Q: What does r²SCAN+rVV10 give for a lead atom occupying an indium lattice site (site 2 of 6) in rhombohedral GaIn$_{3}$P$_{4}$ (R3m) (substitution level 1/18) (remark: doubtful)?
A: The net spin moment of the cell is 0.253 μB and the largest spin moment on one atom is 0.041 μB.

Q: What does OFR2 give for neutral nitrogen at an interstitial site in tetragonal In$_{2}$Mg$_{9}$Sn (P4/mmm) (24-atom supercell)?
A: The density of states within about 0.4 eV of the Fermi level is 0.397 states/eV per atom.

Task: estimate the PBEsol result for an orthorhombic HNSr(001) slab (Cmcm) (thickness t = 16.3 Å).
Answer: electron affinity 1.40 eV

Task: estimate the PBEsol result for a germanium atom occupying an oxygen lattice site in rutile O$_{2}$V (P4$_{2}$/mnm) (substitution level 1/16) (remark: doubtful: the cell isn't fully relaxed).
Answer: density of states within about 0.4 eV of the Fermi level 0.455 states/eV per atom, spin polarisation near the Fermi level 72.87 %, net spin moment of the cell 12 μB and largest spin moment on one atom 1.353 μB

Task: estimate the rVV10 result for an atomically thin sheet of monoclinic PdTe$_{4}$V (Cm) (1L).
Answer: density of states within about 0.2 eV of the Fermi level 0.683 states/eV per atom, spin polarisation near the Fermi level 38.23 % and largest spin moment on one atom 1.028 μB

Q: What does PBEsol give for monoclinic Se$_{4}$Sn$_{3}$ (C2/m)?
A: The calculated band gap is 0.00 eV.

Task: estimate the PET-OMat-S (machine-learned potential) result for a germanium atom occupying a tin lattice site in trigonal Sb$_{11}$Sn (P3m1) (substitution level 1/4).
Answer: substitution energy 0.24 eV

Task: estimate the r²SCAN result for a bismuth atom occupying a tin lattice site in tetragonal Ag$_{2}$MnS$_{4}$Sn (I-4) (substitution level 1/4).
Answer: substitution energy 1.44 eV

Q: What does DD-RSH-CAM give for Cu substituting for Zn (site 1 of 2) in Cd2Zn3O5 (Imm2) (1 in 9)?
A: The calculated widest gap near the Fermi level is 2.381 eV, the calculated gap between filled and empty levels is 2.381 eV, the net spin moment of the cell is 1 μB and the largest spin moment on one atom is 0.899 μB.
When Cd0.4Zn0.6O (alloy, wurtzite, P63mc) is measured, the optical gap is 2.95 eV (direct, electrodeposited polycrystalline film, optical transmission).

Q: What does PBEsol give for orthorhombic Co$_{4}$Ni$_{3}$RhRu$_{4}$ (Fmm2)?
A: The density of states within about 0.4 eV of the Fermi level is 1.330 states/eV per atom, the spin polarisation near the Fermi level is -21.31 %, the largest spin moment on one atom is 1.586 μB and the energy of mixing from RuCoNi and RuCoRh in the Pmm2 structure is 4.993 meV/atom.

Task: estimate the PBEsol result for a cubic Ni$_{2}$ScZr(110) slab (Fm-3m) (thickness t = 8.9 Å).
Answer: work function 3.58 eV

Task: estimate the MACE-MPA-0 (machine-learned potential) result for neutral titanium on the zirconium site in tetragonal CrN$_{4}$Ti$_{2}$Zr (P4/mmm) (32-atom supercell, elemental reference states).
Answer: defect formation energy -0.50 eV